DFT results

We ran r2SCAN with semicore states on an O atom (bonded to 2 In, 1 Ga and 1 Zn at 1.99 to 2.20 Å) in amorphous In-Ga-Zn oxide (In:Ga:Zn = 1:2:1) (defect-free, quenched sample 1) (remark: such values missed their lab check; a learned potential made the glass) and found that its ¹⁷O C_Q is -2.52 MHz.